Simulation summary

## TlBiPo2 (R-3m)
r2SCAN+rVV10 results
bulk-to-shear modulus ratio: 1.76
longitudinal sound velocity: 2.50 km s⁻¹
sound velocity vT (shear mode): 1.42 km s⁻¹
Debye-averaged speed of sound: 1.58 km s⁻¹
Debye temp.: 142 K
minimum lattice thermal conductivity κ_min: 0.27 W/mK

## Cr(SO4)2Br (C2/m)
r2SCAN+U+rVV10 results
Drude plasma energy ħΩ_p: 1.17 eV
root-mean-square Fermi velocity: 1.69 ×10⁵ m/s
interconnect figure of merit ρλ: 62.3 ×10⁻¹⁶ Ω m²
lowest free-carrier plasma energy: 0.03 eV
Drude plasma energy (maximum over directions): 1.99 eV
ρ × λ (best axis): 21.4 ×10⁻¹⁶ Ω m²

## Ba3YIrO6 (R-3c)
DFT (r2SCAN) results
splitting of the top two valence bands: 0.00 eV

## La2In2Sn (Cmcm)
DFT (r2SCAN) results
volume: 31 Å³ per atom

## V2O3(SO4)2 (P21/c)
DFT (r2SCAN) results
mean V Bader volume: 6.7 Å3
mean S Bader volume: 3.4 Å3
mean O Bader volume: 15.1 Å3

## Tl3Bi3PaS8 (R-3m)
r2SCAN+rVV10 results
volume: 28 Å³ per atom

## Mg4Rh2GaAl (P-6m2)
DFT (r2SCAN) results
ε2 at 3 eV excluding the intraband (Drude) term: 6.9
ε2 at 5 eV excluding the intraband (Drude) term: 5.4

## BaPt2Ga (P63/mmc)
DFT (r2SCAN) results
average Ba Bader charge: 1.32 e
average Pt Bader charge: -0.93 e
average Ga Bader charge: 0.53 e

## C12H8IN3 (P-1)
r2SCAN+rVV10 results
electron m* at 21° relative to the a axis: 5.4 m_e
electron effective mass me* at 6° to [111]: 7.2 m_e
effective mass of electrons at an angle of 19° to the crystallographic b axis: 12 m_e

## Rb2HgU3S8 (Cm)
hybrid DFT (HSE06) results
theoretical min. direct gap: 0.17 eV

## Na8OBr3Cl3 (R-3m)
hybrid DFT (HSE06) results
theoretical bandgap: 3.8 eV

## Mg2In5Bi (Pbam)
DFT (r2SCAN) results
density of electronic states at εF: 0.43 per eV per atom

## NbNiCuAl (F-43m)
DFT (r2SCAN) results
average Nb Bader charge: 1.05 e
average Ni Bader charge: -1.36 e
average Cu Bader charge: -1.03 e
average Al Bader charge: 1.34 e

## Sm2Pd2In (P4/mbm)
DFT (r2SCAN) results
perceptual lightness L*: 74
CIELAB a* (+ red, − green): 2
CIELAB b*: -1
C*ab: 2

## KSr2UO5 (Immm)
r2SCAN+U results
me*: 2.60 m_e

## PtC10N2H10Cl2 (P-1)
r2SCAN+rVV10 results
EFG tensor eigenvalue Vzz for N: -3.47 ×10²¹ V/m²
η of the EFG at N: 0.09
unsigned quadrupole coupling constant (QCC) of N: 1.72 MHz
highest pure quadrupole resonance frequency of nitrogen: 1.33 MHz
EFG tensor eigenvalue Vzz for Cl: 20.7 ×10²¹ V/m²
η of the EFG at Cl: 0.12

## LiEuAs (Pnma)
hybrid DFT (HSE06) results
theoretical bandgap: 0.5 eV

## NaMnP (P4/nmm)
r2SCAN shifted to the HSE06 gap results
real part of the refractive index at 589 nm with the electric field perpendicular to c: 3.61
nc(589 nm): 2.95

## CaRh6SbAs3 (P-6m2)
DFT (r2SCAN) results
EFG tensor eigenvalue Vzz for Ca: -0.98 ×10²¹ V/m²
η of the EFG at Ca: 0.00
unsigned quadrupole coupling constant (QCC) of Ca: 0.969 MHz
highest pure quadrupole resonance frequency of calcium: 0.208 MHz
EFG tensor eigenvalue Vzz for Sb: -1.65 ×10²¹ V/m²
η of the EFG at Sb: 0.00

## BaPtCu2 (R3m)
DFT (r2SCAN) results
unscreened Drude plasma frequency ħω_p: 4.78 eV
unscreened plasma energy (minimum over polarisation directions): 2.88 eV
lowest volume plasmon energy Ep: 6.52 eV
negative of the ratio of the real to the imaginary part of the permittivity at 633 nm: 0.02
solar energy absorption of an opaque layer: 46 %
luminous transmittance T_lum for a 10 nm thin film: 39 %

## C11H7NO6 (P-1)
r2SCAN+rVV10 results
N 2p orbital occupancy per atom: 1.9
nitrogen 2p band centre (filled states only, valence band top at zero): -7.96 eV

## SrCd2Ga2 (I4/mmm)
DFT (r2SCAN) results
perceptual lightness L*: 77
CIELAB a* (+ red, − green): -4
CIELAB b*: -2
C*ab: 5

## BiMoO4F (P21/c)
DFT (r2SCAN) results
me*: 1.50 m_e

## NbVZn4 (F-43m)
DFT (r2SCAN) results
Drude plasma energy ħΩ_p: 2.85 eV
root-mean-square Fermi velocity: 2.30 ×10⁵ m/s
interconnect figure of merit ρλ: 16.5 ×10⁻¹⁶ Ω m²
spin polarization of the current: 11 %

## La2RhIr3Si4 (P-4m2), iridium-193 Mössbauer spectra
DFT (r2SCAN) results
mean isomer shift δ with respect to metallic iridium: -0.04 mm/s

## Na2SrAg2Sb2 (R-3m)
r2SCAN+rVV10 results
n-type DOS effective mass: 0.86 m_e
CB effective density of states at 300 K: 2e+19 cm^-3
energy of the next conduction band above the lowest one: 0.69 eV
hole effective mass mh*: 0.21 m_e
DOS effective mass m*_DOS (holes): 1.1 m_e
Nv at 300 K: 2.9e+19 cm^-3

## La2MoO6 (P21/c)
DFT (r2SCAN) results
rigidity modulus: 36.4 GPa
Young modulus: 94.4 GPa
ν: 0.30
density ρ: 5.78 g/cm³
bulk modulus B: 69.7 GPa
universal anisotropic index: 0.99

## CrCoAl12 (Amm2)
DFT (r2SCAN) results
remark: metallic, and in good metals electrons carry most of the heat
bulk-to-shear modulus ratio: 1.60
longitudinal sound velocity: 7.58 km s⁻¹
sound velocity vT (shear mode): 4.43 km s⁻¹
Debye-averaged speed of sound: 4.91 km s⁻¹
Debye temp.: 593 K
minimum lattice thermal conductivity κ_min: 1.5 W/mK

## W2Rh5Pt5 (C2/m)
DFT (r2SCAN) results
Drude plasma energy ħΩ_p: 3.34 eV
root-mean-square Fermi velocity: 2.86 ×10⁵ m/s
interconnect figure of merit ρλ: 13.8 ×10⁻¹⁶ Ω m²
lowest free-carrier plasma energy: 2.95 eV
Drude plasma energy (maximum over directions): 3.72 eV
ρ × λ (best axis): 10.9 ×10⁻¹⁶ Ω m²

## Ca2Cu3AgGa4 (P-4m2)
DFT (r2SCAN) results
Ca 3d projected DOS at the Fermi level (states/eV per Ca atom): 0.45
Cu 3d projected DOS at the Fermi level (states/eV per Cu atom): 0.12
Ag 4d projected DOS at the Fermi level (states/eV per Ag atom): 0.089
Ga 4s projected DOS at the Fermi level (states/eV per Ga atom): 0.054
Ga 4p projected DOS at the Fermi level (states/eV per Ga atom): 0.62

## Ca2BiIrO6 (P21/c)
DFT (r2SCAN) results
rigidity modulus: 48.2 GPa
Young modulus: 129 GPa
ν: 0.34
density ρ: 7.26 g/cm³
bulk modulus B: 134 GPa
universal anisotropic index: 0.83

## alpha-S (Fddd)
r2SCAN+rVV10 results
splitting of the top two valence bands: 0.12 eV